DFT results

gas-phase dissociative electron attachment e⁻ + NHtBu → NtBu + H⁻, parent molecule: tert-butylaminyl radical / B2GP-PLYP-D3(BJ)//ωB97X-D3(BJ) (remark: not checked against measurements) / thermochemical threshold energy at 0 K: 3.07 eV
gas-phase dissociative electron attachment e⁻ + TiCl3(OiPr) → TiCl2(OiPr) + Cl⁻ / r2SCAN-D4//ωB97X-D3(BJ) (remark: not checked against measurements) / thermochemical threshold energy at 0 K: 0.74 eV
gas-phase dissociative ionization e⁻ + SbEtCl2 → SbEtCl + Cl⁺ + 2 e⁻ / B2GP-PLYP-D3(BJ)//ωB97X-D3(BJ) (remark: not checked against measurements) / thermochemical threshold energy at 0 K: 16.32 eV
gas-phase ion-pair formation e⁻ + SnMe3(OMe) → SnMe3⁺ + OCH3⁻ + e⁻ / PBE0-D3(BJ)//ωB97X-D3(BJ) (remark: not checked against measurements) / thermochemical threshold energy at 0 K: 8.22 eV
gas-phase dissociative electron attachment e⁻ + NbEtF4 → NbF4 + C2H5⁻ / PBE0-D3(BJ)//ωB97X-D3(BJ) (remark: not checked against measurements) / thermochemical threshold energy at 0 K: 2.53 eV
gas-phase dissociative electron attachment e⁻ + PhEt → CH2Ph⁻ + CH3, parent molecule: ethylbenzene / r2SCAN-D4//ωB97X-D3(BJ) (remark: not checked against measurements) / thermochemical threshold energy at 0 K: 2.11 eV
gas-phase ion-pair formation e⁻ + Mo(NtBu)H → MoH⁻ + NtBu⁺ (rearranged) + e⁻ / r2SCAN-D4//ωB97X-D3(BJ) (remark: not checked against measurements; a ground state's spin is unsure) / thermochemical threshold energy at 0 K: 9.48 eV
gas-phase ion-pair formation e⁻ + Ir(acac) → Ir⁺ + acac⁻ + e⁻, acac: acetylacetonato / ωB97M-V//ωB97X-D3(BJ) (remark: not checked against measurements; includes a large, rough spin-orbit shift; a ground state's spin is unsure) / thermochemical threshold energy at 0 K: 9.24 eV